Calculated properties

CuInS₂ (Pna2₁) was studied in DFT-r2SCAN, where its occupied S 3p band center relative to the valence band maximum equals -4.09 eV.

ScPd₂In₂ (R3̄m) was studied in DFT-r2SCAN, where its atomic volume equals 18.6 Å³ per atom.

CoP₄O₁₂ (P1̄) was studied in r²SCAN+U, where its K_0 equals 14 GPa.

Within DFT-r2SCAN, C14 TiCr2 (P63/mmc) is found to have an occupation n_3d per Ti atom of 2.8, an occupied Ti 3d band center relative to the Fermi level of -1.43 eV, an occupation n_3d per Cr atom of 5.2 and an occupied Cr 3d band center relative to the Fermi level of -1.77 eV.

Within r²SCAN+rVV10 shifted to the HSE06 gap, RbNaMgTe₂ (I4̄m2) is found to have a real part of the refractive index at 589 nm with the electric field perpendicular to c of 2.34 and a n_c(589 nm) of 2.38.

Hf₁₀CuSb₅ (I422) was studied in DFT-r2SCAN, where its occupation n_5d per Hf atom equals 3.2, its occupied Hf 5d band center relative to the Fermi level equals -2.05 eV, its occupation n_3d per Cu atom equals 9.6, its occupied Cu 3d band center relative to the Fermi level equals -3.36 eV, its occupation n_5s per Sb atom equals 1.4 and its occupied Sb 5s band center relative to the Fermi level equals -10.71 eV.

Within DFT-r2SCAN, LaFeIrGe2 (I-4m2) is found to have an absolute local spin moment on Fe including SOC of 2.88 μB.

Within DFT-r2SCAN, Sr4Ta2O9 (P-3c1) is found to have a d_NN(Ta–O) of 1.92 Å and a d_NN(Sr–O) of 2.39 Å.

TaPt₉In₂ (P4/mmm) was studied in DFT-r2SCAN, where its calculated band gap with SOC equals 0.00 eV.

Within DFT-HSE06, RbHoSnTe3 (P21/m) (remark: 4f levels left out) is found to have a calculated electronic band gap of 1.33 eV.

Y2Ru2CP2 (C2/m) was studied in DFT-r2SCAN, where its Y-4d N(E_F) per eV per Y atom equals 0.65, its Ru-4d N(E_F) per eV per Ru atom equals 0.70, its C-2p N(E_F) per eV per C atom equals 0.22 and its P-3p N(E_F) per eV per P atom equals 0.29.

Within DFT-r2SCAN, KSF₅ (Pnma) is found to have a non-SOC r2SCAN band gap of 5.39 eV.